Calculated properties

germanium, substitutional Mg (MgGe), at the measured lattice, charge -1, spin 1/2, about Cs symmetry, nucleus: Ge with 3 Ge at 2.42 to 2.44 Å and 1 Mg at 2.51 Å, 4.17 Å from the atom with the most spin, mean of 2 alike by DD-PBE0 on HSE06 geometries (remark: not fully relaxed; probably depends on the cell's size; sensitive to the k-mesh; the isotropic part lacks core polarization) → isotropic ⁷³Ge hyperfine constant -3.86 MHz, b(⁷³Ge) (hyperfine tensor with A∥ = a + 2b) -1.74 MHz